Compound & System & Method & Remark & Result \\
\hline
a-Al$_2$O$_3$ with a surface OH coverage of 7.2 per nm² & reaction [C5H7O2]* + Ru(EtCp)2 → EtCp* + [C5H7O2]Ru(EtCp)* (Ru(EtCp)2 = bis(ethylcyclopentadienyl)ruthenium) at a full inhibitor layer of acetylacetone (enol) (bound by Hacac + OH* → C5H7O2* + H2O; 3.6 per nm²), 1.11 nm² surface unit cell, gas-phase pressure of 10 Pa & transition-state theory on HSE06-D3(BJ)//r²SCAN+rVV10 & not checked against measurements; a surface atom is drawn up, over an unknown barrier; from a constrained structure, not a true saddle; one patch of a glass that a learned potential made; the slab has a lower form; with estimated vibrations & log10 γ (γ = reaction probability per collision) at 250 °C -42.4 \\
clean Mo(110) surface & reaction MoO2Cl2 → MoO2Cl* + Cl* at a full inhibitor layer of bis(dimethylamino)dimethylsilane (bound by SiMe2(NMe2)2 → SiC6H17N2* + ½ H2; 2.0 per nm²), less one molecule per cell,, 1.54 nm² surface unit cell, gas-phase pressure of 10 Pa & transition-state theory on optB88-vdW//r²SCAN+rVV10 & not checked against measurements; an upper limit; with estimated vibrations & log10 γ (γ = reaction probability per collision) at 400 °C 0.0 \\
gas-phase ligand-exchange reaction AlH(CH$_3$)$_2$ + BCl$_3$ → AlH(CH$_3$)Cl + BCl$_2$CH$_3$ & - & transition-state theory with Eckart tunneling on ωB97M-V//ωB97X-D3(BJ) & not checked against measurements; overstated, as the saddle lies below the reactants & log₁₀ reaction probability per collision (100 °C, high-pressure limit) -6.5; log₁₀ reaction probability per collision (200 °C, high-pressure limit) -6.2; log₁₀ reaction probability per collision (300 °C, high-pressure limit) -6.0; log₁₀ reaction probability per collision (400 °C, high-pressure limit) -5.9 \\
amorphous Si$_3$N$_4$ with surface densities of 4.3 NH$_2$ and 4.3 NH per nm² & reaction N-H* + Hf(OiPr)4 → N-Hf(OiPr)3* + iPrOH (Hf(OiPr)4 = tetraisopropoxohafnium) at a full inhibitor layer of acetylacetone (enol) (bound by Hacac + NH2* → C5H7O2* + NH3; 3.4 per nm²), 1.16 nm² surface unit cell, gas-phase pressure of 10 Pa & transition-state theory on ωB97M-V//r²SCAN+rVV10 & not checked against measurements; from a constrained structure, not a true saddle; its edge-sharing tetrahedra may be unusually reactive; one patch of a glass that a learned potential made; the slab has a lower form; with estimated vibrations & log10 γ (γ = reaction probability per collision) at 250 °C -47.4 \\
the gas-phase reaction Si(CH3)2(N(CH3)2)2 + Si(NH2)4 → Si(CH3)2(N(CH3)2)(NHSi(NH2)3) + HN(CH3)2 & second reactant: a molecular model of an amino group; surface modeled: silicon nitride & transition-state theory with Eckart tunneling on ωB97M-V//ωB97X-D3(BJ) & not checked against measurements & log₁₀ reaction probability per collision (100 °C, high-pressure limit) -25.9; log₁₀ reaction probability per collision (200 °C, high-pressure limit) -21.9; log₁₀ reaction probability per collision (300 °C, high-pressure limit) -19.3; log₁₀ reaction probability per collision (400 °C, high-pressure limit) -17.5 \\
the gas-phase addition MoOF4 + SiH4 → MoH(SiH3O)F4 & - & transition-state theory with Eckart tunneling on ωB97M-V//ωB97X-D3(BJ) & not checked against measurements; may be far slower at low pressure & log₁₀ reaction probability per collision (100 °C, high-pressure limit) -23.4; log₁₀ reaction probability per collision (200 °C, high-pressure limit) -19.2; log₁₀ reaction probability per collision (300 °C, high-pressure limit) -16.4; log₁₀ reaction probability per collision (400 °C, high-pressure limit) -14.5 \\
bare TiN(100) & reaction [CH3O]* + Ru(tmm)(CO)3 → [CH3O]Ru(tmm)(CO)2* + CO (Ru(tmm)(CO)3 = tricarbonyl(trimethylenemethane)ruthenium) at a full inhibitor layer of trimethoxy(propyl)silane (bound by Si(nPr)(OMe)3 → SiC5H13O2* + CH3O*; 1.7 per nm²), 1.78 nm² cell, gas at 10 Pa & transition-state theory on rev-vdW-DF2//r²SCAN+rVV10 & not checked against measurements; from a constrained structure, not a true saddle; the constraint may raise the top; with estimated vibrations & log10 γ (γ = reaction probability per collision) at 250 °C -24.9 \\
gas-phase reaction Si(OCH3)3(CH2CH2CH3) + C6H5OH → Si(OCH3)2(OC6H5)(CH2CH2CH3) + CH3OH & second reactant: a molecular model of a phenolic hydroxyl; surface modeled: an oxidised carbon mask, or a resist & transition-state theory with Eckart tunneling on ωB97M-V//ωB97X-D3(BJ) & not checked against measurements & log₁₀ reaction probability per collision (100 °C, high-pressure limit) -19.4; log₁₀ reaction probability per collision (200 °C, high-pressure limit) -16.9; log₁₀ reaction probability per collision (300 °C, high-pressure limit) -15.2; log₁₀ reaction probability per collision (400 °C, high-pressure limit) -14.1 \\
abstraction NbF$_5$(g) + SiCl$_3$(g) → NbF$_4$(g) + SiCl$_3$F(g) & - & transition-state theory with Eckart tunneling on ωB97M-V//ωB97X-D3(BJ) & not checked against measurements & log₁₀ reaction probability per collision (100 °C, high-pressure limit) -6.7; log₁₀ reaction probability per collision (200 °C, high-pressure limit) -6.5; log₁₀ reaction probability per collision (300 °C, high-pressure limit) -6.4; log₁₀ reaction probability per collision (400 °C, high-pressure limit) -6.2 \\
the gas-phase silylation MoO2F2 + SiHCl3 → MoO2(SiCl3)F + HF & - & transition-state theory with Eckart tunneling on ωB97M-V//ωB97X-D3(BJ) & not checked against measurements & log₁₀ reaction probability per collision (100 °C, high-pressure limit) -31.1; log₁₀ reaction probability per collision (200 °C, high-pressure limit) -25.6; log₁₀ reaction probability per collision (300 °C, high-pressure limit) -22.1; log₁₀ reaction probability per collision (400 °C, high-pressure limit) -19.5 \\
gas-phase protolysis Pt(CH3)2(cod) + HCOOH → Pt(HCOO)(CH3)(cod) + CH4 & cod: 1,5-cyclooctadiene & transition-state theory with Eckart tunneling on ωB97M-V//ωB97X-D3(BJ) & this method missed its lab check on rates & log₁₀ reaction probability per collision (100 °C, high-pressure limit) -15.8; log₁₀ reaction probability per collision (200 °C, high-pressure limit) -13.7; log₁₀ reaction probability per collision (300 °C, high-pressure limit) -12.3; log₁₀ reaction probability per collision (400 °C, high-pressure limit) -11.3 \\
hydroxylated monoclinic ZrO2(-111), with 4.5 bridging OH per nm² & reaction [C6H5N]H* + MoO2Cl2 → [C6H5N]MoO2Cl* + HCl at a full inhibitor layer of aniline (bound by aniline + OH* → C6H6N* + H2O; 2.3 per nm²), less one molecule per cell,, 1.33 nm² cell, gas at 10 Pa & transition-state theory on r²SCAN+rVV10 & not checked against measurements; an upper limit; with estimated vibrations & log10 γ (γ = reaction probability per collision) at 400 °C 0.0 \\